When manganese segregated at the Cu(111)∥N-terminated wz-AlN(000-1) coincidence interface (most energetically favourable site, 1 impurity atom per 0.72 nm², cell matching 13:9, misorientation 13.9°, strain on AlN -2.2%/-2.2%) is calculated with DFT-r2SCAN (remark: an idealized interface, with no sites tried inside the AlN), the smallest Mn-N spacing around the Mn solute is 2.24 Å, the smallest Mn-Cu spacing around the Mn solute is 2.53 Å, the smallest Mn-Al spacing around the Mn solute is 2.77 Å, the atoms-in-molecules (AIM) charge of the Mn solute atom is 1.07 e, the local magnetic moment of the Mn solute from Hirshfeld analysis is 4.18 μB and the Voronoi volume of the Mn solute is 13.1 Å³.